Computed values

indium tin telluride (InSn2Te3) (space group No. 12) by r2SCAN+SOC → electronic DOS in a window of about ±0.4 eV centered on the Fermi energy 0.343 states/eV per atom